orthorhombic Pt₃Y₂Si (space group Pmc2₁) / r2SCAN meta-GGA / formation energy: -1.2 eV/atom